Compound	Case	Functional	Remark	Solution energy (taking up wurtzite ZnO and giving off monoclinic HfO2) [eV per Zn]
free-standing (100) slab of polar orthorhombic (Pca21) Hf₀.₅Zr₀.₅O₂ with 6 cation layers	polarization along c, layer-ordered Hf/Zr, 1×2 surface cell, clean faces, 1 Zn on Hf sites and 1 O vacancy per 51 Å², dopants in the surface cation layer on the side whose vacuum level was lower in the undoped film	one-shot HSE06 on r²SCAN+rVV10 orbitals and geometries	not checked against measurements	-0.083